Simulation summary

CsCl-type MgTl by r2SCAN + Boltzmann transport with electron-phonon scattering (remark: this method missed its lab check) -> phonon contribution to the electrical resistivity at 295 K 8.62 μΩ·cm, λ_mfp at 295 K, from ρλ/ρ_e-ph 10.3 nm
OCHCHCO adsorbate on Co(0001) by optB88-vdW//rev-vdW-DF2 (remark: the same calculation in rev-vdW-DF2 missed its lab check on binding energies) -> ΔG of adsorption at 200 °C and a pressure of 10 Pa, harmonic adsorbate model -0.56 eV, ΔG of adsorption at 300 °C and a pressure of 10 Pa, harmonic adsorbate model -0.25 eV, ΔG of adsorption at 400 °C and a pressure of 10 Pa, harmonic adsorbate model 0.04 eV
S at the Cu(111)/α-quartz SiO2(0001) coincidence interface with O-terminated SiO2, most stable solute position, Γ = 1/0.66 atoms/nm², 4:1 interface supercell, twisted by 0°, SiO2 lattice strained 2.8% and 2.8% by DFT (r2SCAN) (remark: an idealized interface, with no sites tried inside the SiO2) -> minimum S-Cu distance from the solute 2.26 Å, net atomic charge of the S solute (Bader) -0.77 e, S solute Voronoi volume 13.7 Å³
(-111) facet of monoclinic HfO2 hydroxylated to 2.3 terminal and 2.3 bridging OH sites per nm², band of the antisymmetric deformation of CH3 bonded to Si (4 modes per cell) at the reacting site after the step O-H* + SiMe2(NMe2)2 → O-SiMe2(NMe2)* + HNMe2, in-plane cell area of 1.3 nm² by DFT (PBEsol) (remark: not checked against measurements; the product may have lower forms) -> infrared intensity I_⊥ (per cell, field perpendicular to the surface plane) 2.3 km/mol
wurtzite AlN alloyed with Ti at 4.17% of the metal sites and C at 4.17% of the non-metal sites, stress-free, Al46Ti2C2N46 SQS supercell, one configuration by DFT (r2SCAN) (remark: not checked against measurements) -> lattice constant a 3.126 Å, cell parameter c 4.979 Å
bare molybdenum(110), reaction Hf(NMe2)4 → C8H23HfN4* + H* (by C-H scission; Hf(NMe2)4 = tetrakis(dimethylamido)hafnium) at a full inhibitor layer of pyridine (bound by pyridine → C5H4N* + ½ H2; 4.6 per nm²), less one molecule per cell,, A = 1.54 nm² per cell by rev-vdW-DF2//r2SCAN+rVV10 (remark: not checked against measurements) -> ΔE_TS (vs. separated reactants) 0.42 eV, activation energy from the adsorbed state 0.96 eV, ΔE_TS = E_TS(with inhibitor) − E_TS(without inhibitor), best site on each surface 3.24 eV, adsorbed-product state energy with respect to the isolated reactants -0.16 eV
4H-SiC [P63mc], interstitial N, in its lowest form at each charge by DFT (r2SCAN) (remark: not checked against measurements) -> V_rel (q = +1, E_F = VBM) 10.6 Å³, Ω_rel for q = +1 with E_F at the conduction-band minimum 10.9 Å³, dE_f/dε_∥ ((001) biaxial strain, tension positive, charge state +1, E_F = E_VBM) -327 meV/%, strain sensitivity of the defect formation energy under [100] uniaxial tensile stress, signed minimum over orientations (q = +1, Fermi level at VBM) -176 meV/%, max ∂E_form/∂ε for [100] uniaxial stress, tension positive, maximum taken over orientations, charge state q = +1, ε_F = VBM -40 meV/%
N on O's site in amorphous In-Ga oxide (In:Ga = 1:1), at an O site originally bonded to Ga at 1.84 Å, Ga at 1.84 Å, In at 2.18 Å by DD-PBE0 (remark: a learned potential made the glass; not checked against measurements, and a related check on crystals missed; one site in one model; includes a lasting rearrangement of the glass) -> transition level ε(+/−) measured down from the CBM 0.77 eV, transition level ε(+/−) measured from the VBM 2.98 eV
magnesium oxide MgO [No. 225], recoil event initiated on the oxygen sublattice, 27.1 eV transferred to an atom coordinated to 6 Mg, single event, 184 atoms per cell, 0 K, initial momentum along [-0.73 -0.14 -1], 37° off the direction to a bonded atom, O lying 2.9 Å downrange at a lateral offset of 0.6 Å by RPBE on r2SCAN geometries (remark: not checked against measurements) -> stored energy of the relaxed damage 9.83 eV
Ti on the Co site at the Σ11 (113)[1-10] symmetric tilt grain boundary of fluorite-structured CoSi2, 1.07 solute atoms/nm² by DFT (r2SCAN) -> closest Ti-Si approach 2.47 Å, closest Ti-Co approach 2.72 Å, change in grain boundary normal expansion with respect to the clean boundary 0.02 Å
Ag [No. 225], Cl on a lattice site by r2SCAN + defect scattering theory -> Δρ_0/c in the dilute limit 7.51 μΩ cm per at.%
dissociative attachment of an electron to an isolated Ru(OAc) molecule yielding OAc⁻ and atomic Ru by r2SCAN-D4//ωB97X-D3(BJ) (remark: not checked against measurements; an atom's spin-orbit lowering may be too small) -> 0 K thermochemical threshold energy 0.47 eV